DFT results

| crystal | space group | system | method | remark | result |
|---|---|---|---|---|---|
| cubic CrAsTe | P213, no. 198 | neutral antisite As on the Cr sublattice (As_Cr), 24-atom cell | HSE06 hybrid DFT | - | calculated largest E_g near the Fermi energy 0.303 eV; calculated ε(lowest unoccupied) − ε(highest occupied) 0.303 eV; net spin magnetic moment per cell 21 μ_B; maximum local spin moment 3.266 μ_B |
| tetragonal Au2Cu2Sn | P4/mbm, no. 127 | - | HSE06 hybrid DFT | doubtful: it includes the strain energy of another functional's geometry | ΔH_f 0.0 eV atom⁻¹ |
| trigonal Hf2TaSe3Te3 | P3m1, no. 156 | neutral Se vacancy (V_Se) (site 2 of 3), 36-atom cell | rVV10 | - | DOS near E_F (about ±0.4 eV) 0.504 states/eV per atom |
| SrCaMg4As2P2 | Cmmm | - | r2SCAN meta-GGA | doubtful: the cell and its end members may not have kept one structure | mixing enthalpy with respect to Cmmm SrMg2AsP and Cmmm CaMg2AsP 1.677 meV atom⁻¹ |